{"compound": "bare W(110)", "system": "reaction MeSH → SMe* + H* (by S-H scission; MeSH = methanethiol), 1.13 nm² cell, gas at 10 Pa", "method": "transition-state theory on optB88-vdW//r2SCAN+rVV10", "remark": "r2SCAN+rVV10 missed its lab check on sticking probabilities; an upper limit; no saddle was found", "log10 of the net rate per site in s⁻¹, ignoring competing reactions (150 °C)": 4.6, "log10 of the net rate per site in s⁻¹, ignoring competing reactions (250 °C)": 4.5, "log10 of the net rate per site in s⁻¹, ignoring competing reactions (350 °C)": 4.5, "log10 of the net rate per site in s⁻¹, ignoring competing reactions (450 °C)": 4.5}
{"compound": "wurtzite CoO(0001) with 5.7 bridging OH per nm² (a model of cobalt's native oxide)", "system": "reaction C5H7O2* + H2O → Hacac + OH* at a full inhibitor layer of acetylacetone (enol) (bound by Hacac + OH* → C5H7O2* + H2O; 2.8 per nm²), 1.40 nm² cell, gas at 10 Pa", "method": "transition-state theory on optB88-vdW//r2SCAN+rVV10", "remark": "r2SCAN+rVV10 missed its lab check on layers' densities and losses; a higher saddle may lie on the way; a lower path may exist; includes a rearrangement of the surface; the saddle may be that of another motion; this method nearly closes the oxide's gap", "log10 of the net rate per site in s⁻¹, ignoring competing reactions (150 °C)": -6.7, "log10 of the net rate per site in s⁻¹, ignoring competing reactions (250 °C)": -4.5, "log10 of the net rate per site in s⁻¹, ignoring competing reactions (350 °C)": -3.5, "log10 of the net rate per site in s⁻¹, ignoring competing reactions (450 °C)": -2.8}
{"compound": "bare Cu(111)", "system": "reaction [C5H4N]* + Ru(dmbd)(CO)3 → [C5H4N]Ru(dmbd)(CO)2* + CO (Ru(dmbd)(CO)3 = tricarbonyl(2,3-dimethylbutadiene)ruthenium) at a full inhibitor layer of pyridine (bound by pyridine → C5H4N* + ½ H2; 4.7 per nm²), 1.48 nm² cell, gas at 10 Pa", "method": "transition-state theory on rev-vdW-DF2//r2SCAN+rVV10", "remark": "not checked against measurements; from a constrained structure, not a true saddle; the final products' energy is unknown; with estimated vibrations", "log10 of the net rate per site in s⁻¹, ignoring competing reactions (150 °C)": -34.0, "log10 of the net rate per site in s⁻¹, ignoring competing reactions (250 °C)": -28.2, "log10 of the net rate per site in s⁻¹, ignoring competing reactions (350 °C)": -24.2}
{"compound": "clean TiN (100) facet", "system": "reaction [C2H6N]* + Ru(dmbd)(CO)3 → [C2H6N]Ru(dmbd)(CO)2* + CO (Ru(dmbd)(CO)3 = tricarbonyl(2,3-dimethylbutadiene)ruthenium) at a full inhibitor layer of bis(dimethylamino)dimethylsilane (bound by SiMe2(NMe2)2 → SiC4H12N* + C2H6N*; 1.1 per nm²), less one molecule per cell,, 1.78 nm² cell, gas at 10 Pa", "method": "transition-state theory on optB88-vdW//r2SCAN+rVV10", "remark": "not checked against measurements; a lower path may exist; from a constrained structure, not a true saddle; with estimated vibrations", "log10 of the net rate per site in s⁻¹, ignoring competing reactions (150 °C)": -21.6, "log10 of the net rate per site in s⁻¹, ignoring competing reactions (250 °C)": -16.7, "log10 of the net rate per site in s⁻¹, ignoring competing reactions (350 °C)": -14.6}
{"compound": "methylated amorphous SiO2 (a model of SiOCH), with 2.8 Si-CH3 and 1.4 OH per nm²", "system": "reaction [C2H3O2]* + Ta(NMe2)5 → NMe2* + [C2H3O2]Ta(NMe2)4 (Ta(NMe2)5 = pentakis(dimethylamido)tantalum) at a full inhibitor layer of acetic acid (bound by AcOH + OH* → C2H3O2* + H2O; 0.7 per nm²), 1.45 nm² cell, gas at 10 Pa", "method": "transition-state theory on optB88-vdW//r2SCAN+rVV10", "remark": "not checked against measurements; one patch of a glass that a learned potential made; the slab may have a lower form; with estimated vibrations", "log10 of the net rate per site in s⁻¹, ignoring competing reactions (150 °C)": -16.3, "log10 of the net rate per site in s⁻¹, ignoring competing reactions (250 °C)": -13.6, "log10 of the net rate per site in s⁻¹, ignoring competing reactions (350 °C)": -11.7}
{"compound": "β-Si3N4(0001) surface terminated with 6.0 Si-H and 6.0 NH groups per nm²", "system": "reaction Si-H* + BuSH → Si-SBu* + H2 (BuSH = butanethiol), 1.50 nm² cell, gas at 10 Pa", "method": "transition-state theory on rev-vdW-DF2//r2SCAN+rVV10", "remark": "this method missed its lab check on sticking probabilities", "log10 of the net rate per site in s⁻¹, ignoring competing reactions (150 °C)": -18.6, "log10 of the net rate per site in s⁻¹, ignoring competing reactions (250 °C)": -15.2, "log10 of the net rate per site in s⁻¹, ignoring competing reactions (350 °C)": -12.9, "log10 of the net rate per site in s⁻¹, ignoring competing reactions (450 °C)": -11.2}
{"compound": "Si0.5Ge0.5(100)-2×1 surface with one hydrogen atom bonded to each end of every dimer", "system": "reaction BuSH → SBu* + H* (by S-H scission, opening one of the surface's Si-Ge bonds; BuSH = butanethiol), 1.22 nm² cell, gas at 10 Pa", "method": "transition-state theory on rev-vdW-DF2//r2SCAN+rVV10", "remark": "this method missed its lab check on sticking probabilities; a higher saddle may lie on the way; one random arrangement of the alloy; the product can fall back, so it assumes a further step that takes 1 s; the saddle covers only part of the step", "log10 of the net rate per site in s⁻¹, ignoring competing reactions (150 °C)": -9.5, "log10 of the net rate per site in s⁻¹, ignoring competing reactions (250 °C)": -8.1, "log10 of the net rate per site in s⁻¹, ignoring competing reactions (350 °C)": -8.6, "log10 of the net rate per site in s⁻¹, ignoring competing reactions (450 °C)": -9.2}
{"compound": "bare molybdenum(110)", "system": "reaction Ru(EtCp)2 → Ru(EtCp)* + EtCp* (Ru(EtCp)2 = bis(ethylcyclopentadienyl)ruthenium) at a full inhibitor layer of butylphosphonic acid (bound by BuPO3H2 → PC4H10O3* + ½ H2; 5.9 per nm²), less one molecule per cell,, 1.54 nm² cell, gas at 10 Pa", "method": "transition-state theory on optB88-vdW//r2SCAN+rVV10", "remark": "not checked against measurements; a surface atom is drawn up, over an unknown barrier; from a constrained structure, not a true saddle; its electronic state is in doubt; the final products' energy is unknown; the reference layer relaxed to a lower form; with estimated vibrations", "log10 of the net rate per site in s⁻¹, ignoring competing reactions (150 °C)": -93.9, "log10 of the net rate per site in s⁻¹, ignoring competing reactions (250 °C)": -76.2, "log10 of the net rate per site in s⁻¹, ignoring competing reactions (350 °C)": -64.2}
{"compound": "amorphous TiO2 with 4.1 OH per nm²", "system": "reaction O-H* + HfCp2Me2 → O-Hf(C5H5)2Me* + CH4 (HfCp2Me2 = bis(cyclopentadienyl)dimethylhafnium), 1.46 nm² cell, gas at 10 Pa", "method": "transition-state theory on ωB97M-V//r2SCAN+rVV10", "remark": "r2SCAN+rVV10 missed its lab check on sticking probabilities; one patch of a glass that a learned potential made", "log10 of the net rate per site in s⁻¹, ignoring competing reactions (150 °C)": 4.1, "log10 of the net rate per site in s⁻¹, ignoring competing reactions (250 °C)": 3.9, "log10 of the net rate per site in s⁻¹, ignoring competing reactions (350 °C)": 3.2, "log10 of the net rate per site in s⁻¹, ignoring competing reactions (450 °C)": 2.5}
{"compound": "amorphous HfO2 surface with an OH density of 6.7 nm⁻²", "system": "reaction O-H* + MoO2Cl2 → O-MoOCl2(OH)*, 1.19 nm² cell, gas at 10 Pa", "method": "transition-state theory on HSE06-D3(BJ)//r2SCAN+rVV10", "remark": "r2SCAN+rVV10 missed its lab check on sticking probabilities; a higher saddle may lie on the way; one patch of a glass that a learned potential made; the product can fall back, so it assumes a further step that takes 1 s; with estimated vibrations", "log10 of the net rate per site in s⁻¹, ignoring competing reactions (150 °C)": -1.2, "log10 of the net rate per site in s⁻¹, ignoring competing reactions (250 °C)": -0.9, "log10 of the net rate per site in s⁻¹, ignoring competing reactions (350 °C)": -0.9, "log10 of the net rate per site in s⁻¹, ignoring competing reactions (450 °C)": -2.3}
{"compound": "bare Ru(0001)", "system": "reaction MoCl5 → MoCl4* + Cl* at a full inhibitor layer of aniline (bound by aniline → C6H6N* + ½ H2; 1.9 per nm²), 1.57 nm² cell, gas at 10 Pa", "method": "transition-state theory on optB88-vdW//r2SCAN+rVV10", "remark": "not checked against measurements; an unconfirmed saddle; other bonds change too; the inhibitors move aside, over an unknown barrier; with estimated vibrations", "log10 of the net rate per site in s⁻¹, ignoring competing reactions (250 °C)": 4.1, "log10 of the net rate per site in s⁻¹, ignoring competing reactions (400 °C)": 4.0, "log10 of the net rate per site in s⁻¹, ignoring competing reactions (550 °C)": 3.7}
{"compound": "amorphous Si2N2O with surface coverages of 1.7 nm⁻² for NH2, 3.4 nm⁻² for OH and 3.4 nm⁻² for NH", "system": "reaction N-H* + MoF6 → N-MoF5* + HF, 1.18 nm² cell, gas at 10 Pa", "method": "transition-state theory on HSE06-D3(BJ)//r2SCAN+rVV10", "remark": "r2SCAN+rVV10 missed its lab check on sticking probabilities; includes a surface proton's move; its edge-sharing tetrahedra may be unusually reactive; one patch of a glass that a learned potential made; other bonds change too; the adsorbed by-product has given its proton to another atom; the slab has a lower form; with estimated vibrations", "log10 of the net rate per site in s⁻¹, ignoring competing reactions (150 °C)": -0.5, "log10 of the net rate per site in s⁻¹, ignoring competing reactions (250 °C)": -0.7, "log10 of the net rate per site in s⁻¹, ignoring competing reactions (350 °C)": -0.8, "log10 of the net rate per site in s⁻¹, ignoring competing reactions (450 °C)": -0.9}
{"compound": "H-terminated Si(100)-(2×1), one H per surface dimer atom", "system": "reaction Si-H* + RuCpEt(CO)2 → Si-RuEt(CO)2* + CpH (RuCpEt(CO)2 = dicarbonyl(cyclopentadienyl)(ethyl)ruthenium), 1.18 nm² cell, gas at 10 Pa", "method": "transition-state theory on rev-vdW-DF2//r2SCAN+rVV10", "remark": "this method missed its lab check on sticking probabilities", "log10 of the net rate per site in s⁻¹, ignoring competing reactions (150 °C)": -15.8, "log10 of the net rate per site in s⁻¹, ignoring competing reactions (250 °C)": -12.8, "log10 of the net rate per site in s⁻¹, ignoring competing reactions (350 °C)": -10.8, "log10 of the net rate per site in s⁻¹, ignoring competing reactions (450 °C)": -9.3}
{"compound": "amorphous MoO3 with 4.1 OH per nm² (a model of molybdenum's native oxide)", "system": "reaction OH* + BuPO3H2 → O2P(OH)Bu* + H2O (BuPO3H2 = butylphosphonic acid), 1.46 nm² cell, gas at 10 Pa", "method": "transition-state theory on r2SCAN+rVV10", "remark": "this method missed its lab check on sticking probabilities; a higher saddle may lie on the way; no saddle was found; one patch of a glass that a learned potential made; the path is probably at a poor site", "log10 of the net rate per site in s⁻¹, ignoring competing reactions (150 °C)": -1.9, "log10 of the net rate per site in s⁻¹, ignoring competing reactions (250 °C)": 1.6, "log10 of the net rate per site in s⁻¹, ignoring competing reactions (350 °C)": 2.1, "log10 of the net rate per site in s⁻¹, ignoring competing reactions (450 °C)": 1.9}
{"compound": "amorphous Al2O3 surface with an OH density of 7.2 nm⁻²", "system": "reaction [C8H17S]* + Mo(CO)6 → [C8H17S]Mo(CO)5* + CO at a full inhibitor layer of 1-octanethiol (bound by OctSH + OH* → C8H17S* + H2O; 4.5 per nm²), 1.11 nm² cell, gas at 10 Pa", "method": "transition-state theory on optB88-vdW//r2SCAN+rVV10", "remark": "not checked against measurements; a higher saddle may lie on the way; an unconfirmed saddle; one patch of a glass that a learned potential made; the separated products may be too high; the slab has a lower form; with estimated vibrations", "log10 of the net rate per site in s⁻¹, ignoring competing reactions (150 °C)": -26.0, "log10 of the net rate per site in s⁻¹, ignoring competing reactions (250 °C)": -21.0, "log10 of the net rate per site in s⁻¹, ignoring competing reactions (350 °C)": -17.6}